Crystal & Symmetry & Case & Theory & Result \\
\hline
NiCO5 & P1 & spins up-up-down-down & r²SCAN+rVV10 & max. atomic spin moment m_s 1.482 μ_B; relative energy E_rel (ferromagnetic start = 0) 0.204 meV per Ni atom \\
C3H5N5 & P2_1/c & - & DD-RSH-CAM & computed minimum vertical band gap 7.284 eV \\